Zn on Si's site next to interstitial C in diamond cubic Si (space group Fd-3m) (charge -1, spin 1/2, about C2v symmetry, nucleus: Si with 1 C at 1.80 Å and 3 Si at 2.33 to 2.46 Å, 1.8 Å from the atom with the most spin, mean of 2 alike) was studied in hybrid DFT (HSE06) (remark: a lower, rearranged state exists; the isotropic part lacks core polarization), where its smallest-magnitude principal value of the ²⁹Si hyperfine tensor equals 31.5 MHz, its ²⁹Si principal hyperfine coupling constant (intermediate in magnitude) equals 32.8 MHz and its largest-magnitude principal value of the ²⁹Si hyperfine tensor equals 34.1 MHz.